DFT-HSE06 run on LiZnBO3 (Cc) finished: calculated smallest direct gap = 5.81 eV
DFT-HSE06 run on orthorhombic Lu₂PbO₄ (Cmcm, orthorhombic) finished: calculated smallest direct gap = 3.56 eV, ρ = 10.07 g cm⁻³
DFT-r2SCAN run on RbBaI3 (Cmcm) finished: calculated bandgap = 4.10 eV
r2SCAN+rVV10 run on tetragonal AuCa₂Sb (I4₁/amd, tetragonal) finished: calculated bandgap = 0.43 eV
r2SCAN, averaged at 300 K run on tetragonal BiAcBa₂O₆ (I4/m, tetragonal) finished: average hole effective mass = 1.22 m_e
r2SCAN+D4 run on monoclinic N₂S₃O₅ (Cm, monoclinic) finished: formation energy from the elements = -0.57 eV atom⁻¹
DFT-r2SCAN run on tetragonal Cu₂EuLi₂ (I4/mmm, tetragonal) finished: largest site-resolved magnetic moment = 6.82 μB, μ0M = 0.87 T, abs((N_↑ − N_↓)/(N_↑ + N_↓)) at EF = 31 %, energy of the lowest non-ferromagnetic order relative to the ferromagnetic state = 3 meV per magnetic atom
DFT-HSE06 run on monoclinic ordered LiSr₀.₅Ca₀.₅F₃ (Cm, monoclinic) finished: volume = 11.5 Å³/atom
DFT-r2SCAN run on hexagonal CuIr₅Hf₃ (P6̄2m, hexagonal) finished: volume = 16.3 Å³/atom
DFT-PBE run on monoclinic Tl₂SbBr₅ (P2₁, monoclinic) finished: volume = 41.6 Å³/atom
r2SCAN+rVV10 run on monoclinic SBr₂ (Cc, monoclinic) finished: static dielectric constant ε0 = 6.2
DFT-r2SCAN run on monoclinic CrMnCa₂O₆ (P2₁/c, monoclinic) finished: formation energy from the elements = -2.65 eV atom⁻¹
r2SCAN+rVV10 run on alpha-UO₄H₂ finished: shear elastic modulus = 29 GPa, Young's modulus (Y) = 77 GPa
DFT-r2SCAN run on Ta4Mo5 (P-3m1) finished: volume = 16.5 Å³/atom
DFT-HSE06 run on rutile HfO2 (P42/mnm) finished: formation energy from the elements = -3.60 eV atom⁻¹; vs lab value: HfO2 (phase not stated): formation enthalpy -271.5 kcal/mol (298 K)
DFT-r2SCAN run on β-Na₂S₂ finished: ρ = 2.08 g cm⁻³, energy above the convex hull of competing phases = -15 meV/atom, energy of cohesion = 3.02 eV atom⁻¹; vs lab value: density 2.05 g/cm³ (β, Li2O2 type)